* a-SiO2 (4.1 OH/nm²), tricarbonyl(trimethylenemethane)ruthenium adsorbed on a full inhibitor layer of pivalic acid (bound by tBuCOOH + OH* → C5H9O2* + H2O; 2.8 per nm²), surface cell area 1.45 nm²: transition-state theory on r²SCAN+rVV10 (remark: not checked against measurements; one patch of a glass that a learned potential made; the slab has a lower form; with estimated vibrations) Arrhenius activation energy of molecular desorption (250 °C) 0.52 eV, log10 of the prefactor of molecular desorption in s⁻¹ (250 °C) 17.6, log10 of the rate constant of molecular desorption in s⁻¹ (150 °C) 11.3, log10 of the rate constant of molecular desorption in s⁻¹ (250 °C) 12.5